With HSE06, we obtain for a (10-10)-oriented surface of hexagonal Ca2Cu3Zn intermetallic in No. 194 (slab thickness = 13.8 Å) (remark: doubtful: it includes the strain energy of another functional's geometry) an E_surf of 0.63 J m-2. Calculations on zinc-site silver (Ag_Zn) in tetragonal magnesium mercury zinc selenide MgHgZn2Se4 in No. 121 (sublattice concentration 1/8) with MACE-MPA-0 (machine-learned potential) yield an energy of substitution of 1.39 eV. Calculations on a neutral missing copper atom (v_Cu) in trigonal copper rhodium fluoride CuRhF6 in No. 163 (48-atom supercell) with r²SCAN yield a total magnetic moment per cell of 13 μB and a maximum atom-resolved spin moment of 0.954 μB. With PBEsol, we obtain for tetragonal Sr2Cu2OSeF2 in No. 99 a volume of 15.5 Å^3/atom. Calculations on orthorhombic Ca2Mg25Sc18Ru9 intermetallic in No. 65 (intermediate defect pair) with HSE06 (remark: doubtful: it includes the strain energy of another functional's geometry) yield a defect–defect interaction energy (negative if attractive) of -0.142 eV. Calculations on a neutral platinum-on-gallium antisite (Pt_Ga) in tetragonal NbPt6Ga intermetallic in No. 123 (vs. pure elements, 32 atoms/cell) with PBEsol yield a formation enthalpy of 1.69 eV. With r²SCAN, we obtain for trigonal BaBe2ZnB2O6F2 in No. 147 a ΔEf of -2.95 eV per atom. With r2SCAN+D3(BJ), we obtain for a (110)-oriented surface of orthorhombic Li2SiO3 (dilithium metasilicate) in No. 36 (slab thickness = 4.7 Å) an electron affinity χ of 1.38 eV. Calculations on the (110) surface of ZrIrPdAl in F-43m (6.7 Å film) with LDA (remark: doubtful: it includes the strain energy of another functional's geometry) yield an E_surf of 1.79 J m-2. With PBEsol, we obtain for monoclinic Cd3S2O in No. 9 a ΔH_mix relative to CdO (P63mc) and CdS (P63mc) of 26.89 meV atom⁻¹. With LDA, we obtain for arsenic-site tin (Sn_As) in monoclinic BaZrAs2O8 in No. 12 (sublattice concentration 1/8) a total magnetic moment per cell of 1 μB and a maximum atom-resolved spin moment of 0.690 μB. Calculations on gallium-site tantalum (Ta_Ga) (site 2 of 2) in γ-gallium(II) selenide (sublattice concentration 1/14) with HSE06+D3(BJ) (remark: doubtful: it includes the strain energy of another functional's geometry) yield an energy of substitution of 2.88 eV.